First-principles data

Q: What does HSE06 give for a neutral Cd interstitial in MgCd5Te6 (space group P-4m2) (24-atom cell, from the pure elements) (remark: doubtful: it includes the strain energy of another functional's geometry)?
A: The energy of formation is 2.10 eV.